palladium zinc fluoride (PdZn2F6) in P-31m by WC (remark: doubtful: a missing or small moment may come from starting with too little spin, or none) → electronic density of states near the Fermi level (within about 0.4 eV) 0.563 states/eV per atom
PrNiON in Pmmm by PBEsol+DMFT → maximum long-time d-shell magnetic moment in the paramagnetic phase 0.167 Bohr magnetons, max. instantaneous d moment 1.060 Bohr magnetons, QP mass enhancement 1.289
indium telluride (In3Te4) in R-3m, tin substitutional on indium (SnIn) (site 1 of 2), 1 out of 12 by LDA (remark: doubtful) → electronic density of states near the Fermi level (within about 0.4 eV) 0.265 states/eV per atom
In3BP4 in Pmm2 by PET-OMAD-S (machine-learned potential) → Voigt–Reuss–Hill shear modulus 37.47 GPa, isotropic Young's modulus in the Voigt–Reuss–Hill (VRH) scheme 96.55 GPa, max. Γ phonon freq. (computed cell) 647.7 cm^-1, isotropic Poisson ratio (VRH) 0.288, longitudinal sound speed in the polycrystalline material 5.181 km s⁻¹, aggregate shear-wave velocity V_S 2.826 km s⁻¹
Ru-Co-Ni-Ag compound RuCo3NiAg3 in P1 by PBEsol → average bond length from Ni to its 12 closest atoms 2.588 Å
TiAlN in I-4m2, (100) surface, 6.2 Å film by HSEsol → computed VBM–CBM gap 0.00 eV
cesium nickel bromide (Cs2NiBr5) in I4mm, (100) surface, d_slab = 11.3 Å by PBEsol → highest spin magnetic moment among all atomic sites 0.666 Bohr magnetons
Ce5Fe2B6 in R-3m by r²SCAN → unit-cell edge length a 5.386 Å, unit-cell parameter c 20.90 Å
magnesium rhodium germanide (MgRh4Ge6) in I-42m by r2SCAN+SOC (remark: doubtful: it includes the strain energy of another functional's geometry) → ΔH_f -0.45 eV/atom
tetragonal perovskite PbTiO3, germanium substitutional on lead (GePb), 1 out of 8 by r²SCAN → ΔE_sub 0.83 eV
V4InC2Sb in P-6m2, (11-20) surface, 4.6 Å film by r²SCAN → vacuum work function 4.25 eV
In2ZrSe3 in P21/m, sheet, 2 layers by r2SCAN+rVV10 (remark: doubtful: the gap is so narrow that the bands may be crossed or inverted) → computed minimum direct band gap 0.287 eV
indium bismuth sulfide (In3Bi3S8) in R-3m, zinc substitutional on indium (ZnIn) (6-fold site), 1 out of 6 by WC → electronic density of states near the Fermi level (within about 0.4 eV) 0.202 states/eV per atom
Pd25Ge9 in P-3 by vdW-DF-cx → electronic density of states near the Fermi level (within about 0.4 eV) 0.436 states/eV per atom
Nb-W-Mo compound NbW2Mo5 in I4/mmm, neutral niobium on the tungsten site (NbW), 32-atom supercell, elemental reference states by r2SCAN+D3(BJ) → energy of formation -0.33 eV
Cu3PS4 in Pmn2_1, antimony substitutional on sulfur (SbS) (site 1 of 3), 1 out of 16 by SevenNet-l3i5+D3(BJ) (machine-learned potential) → ΔE_sub 1.36 eV